amorphous InGaZnO4 cooled from the melt at 3 K/ps, O atom (bonded to 2 Ga and 1 Zn; 2.65 Å from the defect) at an O vacancy (charge 0; the missing O was bonded to 2 In and 1 Ga; nearest metals Ga at 1.5 Å, In at 1.8 Å, In at 2.4 Å, Zn at 3.2 Å and Zn at 3.2 Å)
functional: HSE06 on r2SCAN geometries
remark: such values missed their lab check; a learned potential made the glass
C_Q(¹⁷O): 5.35 MHz